{"compound": "PtPd₃CuAl₃", "space_group": "No. 99", "system": "(100) in-plane biaxial strain of -2.4%", "method": "GGA-PBE", "D(E) averaged from about 0.2 eV below to about 0.2 eV above E_F [states/eV per atom]": 0.377, "average in-plane normal stress (+ tensile, − compressive) [GPa]": -0.467}
{"compound": "NbWSe₂Te₂", "space_group": "No. 187", "method": "rev-vdW-DF2", "D(E) averaged from about 0.2 eV below to about 0.2 eV above E_F [states/eV per atom]": 0.588}
{"compound": "Pt2In3Ga", "space_group": "P-4m2", "method": "GGA-PBEsol", "D(E) averaged from about 0.2 eV below to about 0.2 eV above E_F [states/eV per atom]": 0.390}
{"compound": "SrZn2Sb2", "space_group": "P-3m1", "system": "at 2 GPa", "method": "GGA-PBEsol", "remark": "doubtful", "D(E) averaged from about 0.2 eV below to about 0.2 eV above E_F [states/eV per atom]": 0.045}
{"compound": "AuTe2Cl", "space_group": "Cmcm", "system": "at 1.5 GPa", "method": "PW91", "remark": "doubtful", "D(E) averaged from about 0.2 eV below to about 0.2 eV above E_F [states/eV per atom]": 0.096}
{"compound": "MoReS₂Se₂", "space_group": "No. 187", "system": "(0001) in-plane biaxial strain of -1%", "method": "GGA-PBE", "D(E) averaged from about 0.2 eV below to about 0.2 eV above E_F [states/eV per atom]": 0.408}
{"compound": "Pt₂NiCuAl₅", "space_group": "No. 156", "system": "ε_[0001] = +1.5%, uniaxial", "method": "GGA-PBE", "D(E) averaged from about 0.2 eV below to about 0.2 eV above E_F [states/eV per atom]": 0.469}
{"compound": "Pt₂Ge", "space_group": "No. 194", "method": "SCAN", "D(E) averaged from about 0.2 eV below to about 0.2 eV above E_F [states/eV per atom]": 0.481}
{"compound": "ZrReS3Te", "space_group": "P3m1", "method": "PBE+D3(BJ)", "D(E) averaged from about 0.2 eV below to about 0.2 eV above E_F [states/eV per atom]": 0.873}
{"compound": "WAl₄", "space_group": "No. 87", "system": "(100) in-plane biaxial strain of +1.2%", "method": "GGA-PBE", "remark": "doubtful: the cells may differ in a second way, such as a distortion that only some of them made, so their differences needn't come from the stated change", "D(E) averaged from about 0.2 eV below to about 0.2 eV above E_F [states/eV per atom]": 0.444, "total energy per atom referenced to zero strain [meV atom⁻¹]": -0.808, "average in-plane normal stress (+ tensile, − compressive) [GPa]": 0.044}
{"compound": "ordered Zr₀.₅Ti₀.₅Si₀.₇₅Ge₀.₂₅", "space_group": "No. 6", "method": "GGA-PBEsol", "D(E) averaged from about 0.2 eV below to about 0.2 eV above E_F [states/eV per atom]": 0.284}
{"compound": "α-TiO", "system": "(001) in-plane biaxial strain of +2%", "method": "revTPSS", "D(E) averaged from about 0.2 eV below to about 0.2 eV above E_F [states/eV per atom]": 0.328}
{"compound": "Pt₃Pd₅", "space_group": "No. 35", "system": "(001) in-plane biaxial strain of +2%", "method": "GGA-PBEsol", "D(E) averaged from about 0.2 eV below to about 0.2 eV above E_F [states/eV per atom]": 1.983, "total energy per atom referenced to zero strain [meV atom⁻¹]": 11.63, "average in-plane normal stress (+ tensile, − compressive) [GPa]": 6.457}
{"compound": "ordered NiGe₀.₂₅Si₀.₇₅", "space_group": "No. 146", "system": "(101̄0) in-plane biaxial strain of -1.5%", "method": "DFT-LDA", "D(E) averaged from about 0.2 eV below to about 0.2 eV above E_F [states/eV per atom]": 0.352}
{"compound": "Fe₄Co₃Ni", "space_group": "No. 123", "system": "ε_[110] = +1.5%, uniaxial", "method": "SCAN", "D(E) averaged from about 0.2 eV below to about 0.2 eV above E_F [states/eV per atom]": 0.784, "spin polarization near the Fermi level [%]": -65.64, "largest local spin magnetic moment μ_spin [μ_B]": 3.050}
{"compound": "TiMoRe₂", "space_group": "No. 225", "system": "-3% (110) biaxial strain, out-of-plane dimension fixed", "method": "GGA-PBEsol", "D(E) averaged from about 0.2 eV below to about 0.2 eV above E_F [states/eV per atom]": 0.390, "average Fermi velocity [10⁵ m/s]": 4.143, "total energy per atom referenced to zero strain [meV atom⁻¹]": 64.42, "average in-plane normal stress (+ tensile, − compressive) [GPa]": -24.55}